Computed values

r2SCAN+rVV10 on rev-vdW-DF2 geometries run on bare W(110), ordered monolayer of the alcohol C12H26O (R-OH → RO* + ½ H2, R = dodecyl), 4.72 molecules per nm², 1 per cell (remark: this kind of calculation missed its lab check; such changes were mostly too negative) finished: change in work function on coating = -2.49 eV
HSE run on 4H-SiC (P63mc), O on C's site next to interstitial O, in its lowest form at each charge (remark: not checked against measurements) finished: relaxation volume (charge +2, Fermi level at the valence band top) = 8.6 Å³, relaxation volume (charge +2, Fermi level at the conduction band bottom) = 9.3 Å³, slope of the formation energy with tensile biaxial strain in the (001) plane (charge +2, Fermi level at the valence band top) = -492 meV/%, slope of the formation energy with tensile strain under uniaxial stress along [100] (charge +2, Fermi level at the valence band top, minimum over orientations) = -292 meV/%, slope of the formation energy with tensile strain under uniaxial stress along [100] (charge +2, Fermi level at the valence band top, maximum over orientations) = 1 meV/%
r2SCAN on r2SCAN+rVV10 geometries run on bare MgO(100), C atom (bonded to 2 H, N and C; one of 4 alike) of intact adsorbed Zr(NEtMe)4, coverage 0.71 per nm² finished: Bader charge of C (ground state) = 0.37 e, Bader charge of C (with the core hole, counting its charge) = -0.73 e, adsorbate's gain of Bader electrons with the core hole (which overstates the charge transfer) = 0.12, range of the initial-state C 1s shifts over the like atoms (highest less lowest) = 0.52 eV
scalar-relativistic r2SCAN run on an isolated pair of neutral Li and Sc atoms, lowest electronic state found, the interaction energy over the bare nuclei's repulsion (remark: not checked against measurements) finished: screening function (2.2 Å apart) = -0.000758, screening function (2.4 Å apart) = -0.00139
LAK + Boltzmann transport with a constant mean free path run on TiRuGe (Ima2), r2SCAN structure, axes c < a < b (remark: the same calculation in r2SCAN missed its lab check; so anisotropic that a polycrystal's value can lie far from the mean) finished: apparent carrier density from the size of the mean Hall coefficient at 295 K = 2.42 ×10²² cm⁻³, Hall mobility at 295 K per nm of mean free path = 0.584 cm²/(V s)
DD-PBE0 on r2SCAN+rVV10 geometries run on GdScO3 perovskite, P21/m phase, (001) film, biaxial strain of -2% (remark: not checked against measurements; 4f levels left out) finished: calculated band gap = 6.54 eV
r2SCAN+rVV10 run on AlN(0001) having three Al–NH2 and one Al–NH3 per four top-layer Al atoms, with 6.0 Al–NH2 per nm² then converted to Al–Cl, A = 1.00 nm² per surface cell (remark: a rebuilt layer, which a real surface needn't reach; the polar slab has an unscreened field) finished: mean Bader charge before the modification (lifted surface Al bonded to 1 Cl of the added atoms) = 2.50 e, mean Bader charge after the modification (lifted surface Al bonded to 1 Cl of the added atoms) = 2.50 e
ωB97M-V/SMD//B3LYP-D4 with 12 explicit outer waters run on the aqueous equilibrium [TaCl2(OH)3(H2O)] ⇌ [TaCl2(OH)4]⁻ + H⁺ (remark: this method missed its lab check; the method's mean absolute error on like measurements is 1.6 log units) finished: pKa at 25 °C = 1.1, standard Gibbs energy of reaction at 25 °C = 6.1 kJ/mol
r2SCAN + T-matrix run on zinc-blende GaSb (F-43m), B(Ga) center, charge state q = 0 (remark: not checked against measurements) finished: resonant phonon-scattering frequency = 2.8 THz
HSE run on O vacancy holding two H in amorphous Ga-Zn oxide (Ga:Zn = 5:1), average over sites (remark: a learned potential made the glass; not checked against measurements) finished: lowest single-hop barrier (charge 0, H moves among the metals) = 0.90 eV, lowest single-hop barrier (charge 0, from two H on metals to one H on metal and a hydroxyl) = 1.47 eV, lowest single-hop barrier (charge 0, from two H on metals to H2) = 1.48 eV
PBEsol on r2SCAN+rVV10 geometries run on Y_Hf + V_O complex at the (100)-plane 180° domain wall in Pca2₁ orthorhombic HfO2, with the tetragonal pattern reversed and the polar layers in register, charge +1, defect at (0, 0, 0) and (-0.25, -0.25, 0.25) of the non-polar parent's cell, 3-fold O site, one defect per 51 Å² of wall, wall moving with oxygen crossing the cation plane (remark: not checked against measurements; the wall slides freely from some places; uncorrected for its images' field, which can attract the wall) finished: highest overall climb for the wall to pass the defect (easier direction) = 1.210 eV, highest overall climb for the wall to pass the defect (harder direction) = 1.255 eV
rev-vdW-DF2//r2SCAN+rVV10 run on Ti(OiPr)4 adsorbed on bare InP(110), coverage 0.51 × 10¹⁴ cm⁻², molecular state (remark: the same calculation in r2SCAN+rVV10 missed its lab check) finished: adsorption energy (negative if bound) = -1.57 eV
rev-vdW-DF2 run on CH3CHCHC adsorbed on Al/Ir-terminated IrAl(110) finished: net Bader charge on the adsorbate = -0.95 e, work function change on adsorption (one adsorbate per 1.02 nm²) = -0.65 eV, highest harmonic wavenumber of the adsorbate = 3012 cm-1
r²SCAN run on nitrogen-on-oxygen substitutional defect in InGaZnO4 (amorphous, low density, 5.53 g/cm³), 3-fold O site, pre-defect distances 1.81/1.90 Å to Ga and 2.14 Å to In (remark: a learned potential made the glass; not checked against measurements, and a related check on crystals missed; one site in one model) finished: reaction energy of filling the O vacancy (negative if favourable) (from ½N2, charge 0 when empty and -1 when filled, Fermi level at the conduction band minimum) = 0.71 eV, reaction energy of filling the O vacancy (negative if favourable) (from ½N2, charge +2 when empty and -1 when filled, Fermi level at the conduction band minimum) = 1.41 eV
PBEsol + Boltzmann transport with a constant mean free path run on thiospinel CuZr2S4, r2SCAN lattice parameters and atomic positions (remark: the same calculation in r2SCAN missed its lab check) finished: ordinary weak-field Hall coefficient at 295 K (negative if electron-like) = -8.15 ×10⁻¹⁰ m³/C
binary-encounter-Bethe (BEB) theory on Hartree-Fock orbitals with an ωB97M-V threshold run on gaseous Ge(SH)2, name: bis(sulfanyl)germanium (remark: not checked against measurements) finished: total electron-impact ionization cross section at 70 eV = 11.5 Å², total electron-impact ionization cross section at 100 eV = 10.6 Å², total electron-impact ionization cross section at 200 eV = 7.81 Å², total electron-impact ionization cross section at 500 eV = 4.31 Å², total electron-impact ionization cross section at 1000 eV = 2.54 Å²
RPBE run on Al substituting for Co at the coincidence interface of Si-terminated CoSi2(111) with Ru(0001), one impurity atom per 0.86 nm², near-coincidence match of 7:13 surface cells, in-plane rotation 5.2°, misfit accommodated by straining the ruthenium 2% and 2% (remark: the same calculation in r2SCAN missed its lab check; an idealized interface, with no sites tried inside the Ru; the conductor would break within itself first) finished: Rice-Wang change in the work of separation per solute atom (negative if embrittling) (solute on the CoSi2 fracture surface) = 0.25 eV
r2SCAN+rVV10//rev-vdW-DF2 run on CH2CH adsorbed on Rh(111) precovered with 4.0 C per nm², 1.01 nm² cell (remark: the same calculation in rev-vdW-DF2 missed its lab check on clean surfaces; the slab's lower magnetic state isn't used) finished: formation energy (against CH4(g) and H2(g)) = 1.95 eV, change in adsorption energy from the clean surface (positive if weaker) = 0.36 eV
scalar-relativistic ωB97M-V run on an isolated pair of neutral Rh and Cd atoms, lowest electronic state found, head-on collision, by centre-of-mass energy (remark: not checked against measurements) finished: distance of closest approach (at 1 eV) = 2.062 Å, distance of closest approach (at 3 eV) = 1.935 Å, distance of closest approach (at 10 eV) = 1.721 Å, distance of closest approach (at 30 eV) = 1.480 Å, distance of closest approach (at 100 eV) = 1.197 Å, distance of closest approach (at 300 eV) = 0.940 Å
r2SCAN on PBEsol geometries run on tetragonal WSi2 (I4/mmm), random distribution of interstitial carbon, 5.8 for every 100 atomic sites of the perfect crystal (remark: the interstitials may not be on their most stable site) finished: density of states at the Fermi level = 0.13 states/(eV atom)
harmonic transition-state theory on optB88-vdW//rev-vdW-DF2 run on reaction IrO* → Ir* + O* on Ir(111) precovered with 7.8 O per nm², lateral cell area: 1.03 nm² (remark: the same calculation in rev-vdW-DF2 missed its lab check on clean surfaces' barriers; may be too fast, as any rise to the separated fragments isn't counted) finished: log10 of the forward rate constant in s⁻¹ (200 °C) = -13.2, log10 of the forward rate constant in s⁻¹ (300 °C) = -8.7, log10 of the forward rate constant in s⁻¹ (400 °C) = -5.6
ωB97M-V//PBE0-D3(BJ) run on gaseous MoI4 finished: ground-state spin multiplicity = 3
r2SCAN+rVV10//rev-vdW-DF2 run on the reaction MoCp2Cl2* + Si* → MoCp2Cl* + SiCl* on Mo(110) (remark: this method puts whole depositions too far uphill) finished: reaction energy (each species adsorbed separately) = -2.56 eV
transition-state theory on ωB97M(2)//PBE0-D3(BJ) run on gas-phase reaction SiMe2Cl2 + NH3 → SiMeCl2(NH2) + CH4 (remark: not checked against measurements; the barrier from the reactants' complex may be much higher) finished: log10 of the rate per molecule in s⁻¹ under 100 Pa of the co-reactant (200 °C) = -20.4, log10 of the rate per molecule in s⁻¹ under 100 Pa of the co-reactant (300 °C) = -16.4, log10 of the rate per molecule in s⁻¹ under 100 Pa of the co-reactant (400 °C) = -13.5